First-principles data

* Si37C35 (P3m1): r2SCAN ρ_calc 3.19 g cm⁻³, ΔE vs. competing phases 57 meV atom⁻¹, E_coh 6.33 eV per atom
* Cu4Te5Se (Pmmn): r2SCAN+rVV10 (remark: with most of the surface rearranged) elongation of the Wulff shape 1.01, flatness of the Wulff construction 1.08, fractional area of the dominant set of symmetry-equivalent faces on the Wulff polyhedron 40 %, Wulff-shape surface energy Σγ_hkl A_hkl/ΣA_hkl 0.42 J m-2, formation energy at a particle size of 5 nm 0.068 eV per atom, sphericity of the equilibrium crystal shape 0.95
* HfNb4C3NH (Cm), (103) surface: PBEsol surface energy 1.94 J m-2
* GaAl2Sb3 (Cc): derived from HSE06, and from the study of doping limits (r2SCAN+rVV10, against HSE06's band edges) energy span from the hole-doping limit to the electron-doping limit 2.07 eV
* SnGe4Si5 (I-4), (001) surface: r2SCAN (remark: may be polar) surface energy 1.33 J m-2
* L12-ordered Cu3Ag: r2SCAN G-modulus 44 GPa, Young's modulus 119 GPa
* B9C2N9 (P-6m2): r2SCAN+rVV10 mean atomic volume 8.8 Å3/atom
* Ca2AgO2Cl (R-3m): the study of doping limits (r2SCAN, against HSE06's band edges) p-type Fermi level limit above Ev 0.24 eV, n-type Fermi-level limit below EC 2.09 eV
* MoSi2CN3 (Pnma), (100)-oriented surface: r2SCAN work function 5.92 eV
* ZrFe4Si2 (Pnnm), (110) surface: r2SCAN surface energy 2.10 J m-2
* WNiP2 (P63/mmc): r2SCAN G-modulus 122 GPa, Young's modulus 306 GPa
* BaHfTe3 (Pnma): the study of doping limits (r2SCAN+rVV10, against HSE06's band edges) p-type Fermi level limit above Ev -0.85 eV, n-type Fermi-level limit below EC -0.78 eV
* SrAu2Al2 intermetallic (P4/nmm): r2SCAN mean atomic volume 21.2 Å3/atom
* AsON (I212121): r2SCAN+rVV10 bulk elastic modulus 47 GPa
* aluminium arsenide (AlAs) (P4_2/mnm): r2SCAN+rVV10 hydrogenic donor binding energy 44.1 meV, donor Bohr radius 16.5 angstrom, static relative permittivity εr screening a point charge 9.9
* MnP-type palladium monosilicide: r2SCAN G-modulus 67 GPa, Young's modulus 178 GPa